Br1 Cl5 Cs2 Po1 (I4mm, tetragonal) was studied in PBEsol, where its K_0 equals 10 GPa. Within PBEsol, Co1 Si1 Ti1 (P4/nmm, tetragonal) (at 15 GPa) is found to have a wavenumber of the lowest-lying optical phonon at the Brillouin zone centre (negative if imaginary) of 182.3 1/cm. Within r2SCAN+rVV10, L12 TiPd3 (+0.75% biaxial strain in the (111) plane) is found to have a mean Fermi speed of 2.274 10⁵ m/s, an E_strained − E_unstrained of 1.945 meV/atom and a half-trace of the in-plane stress tensor (compression negative) of 2.965 GPa. VNO (I41md) (on the lattice of NbNO) was studied in optB88-vdW, where its calculated E_g^dir equals 0.646 eV.